According to DD-PBE0 on HSE06 geometries, Ru replacing Zr in monoclinic ZrO₂ (charge -3, spin 1/2, about C1 symmetry, nucleus: Zr with 7 O at 2.01 to 2.30 Å and 1 Ru at 2.79 Å, 2.79 Å from the atom with the most spin) (remark: hardly checked against measurements for such a metal; this charge is never the stable one; the isotropic part lacks core polarization) has an axial hyperfine parameter b of ⁹¹Zr (defined by A∥ = a + 2b) of 0.70 MHz. According to PBEsol on HSE06 geometries, C replacing O adjacent to C replacing O in ordered Hf₀.₅Zr₀.₅O₂ [Pc, No. 7] (polar orthorhombic phase, Hf and Zr in alternate (001) planes, charge +1, spin 1/2, on the O site with 2 Hf and 2 Zr at a mean 2.19 Å and the O site with 2 Hf and 2 Zr at a mean 2.19 Å, about C1 symmetry, nucleus: Zr with 6 O at 1.97 to 2.43 Å and 2 C at 2.28 to 2.32 Å, 2.28 Å from the atom with the most spin) (remark: hardly checked against measurements for such a metal; this charge is never the stable one; the orbital term is left out, and may be large; the isotropic part lacks core polarization) has an axial hyperfine parameter b of ⁹¹Zr (defined by A∥ = a + 2b) of -6.18 MHz.